{"compound": "tetragonal Cs1 F6 Ga1 Hg2", "space_group": "I-4", "method": "HSE06", "cell volume per atom [Å³ per atom]": 23}
{"compound": "orthorhombic C1 Co1 Mn1 Si1 Sm1", "space_group": "Amm2", "method": "r²SCAN", "cell volume per atom [Å³ per atom]": 14}